Simulation summary

* Au₃In₂Sn (space group P2₁/m, #11): MS-B86bl (remark: doubtful: it includes the strain energy of another functional's geometry) E_form -0.19 eV/atom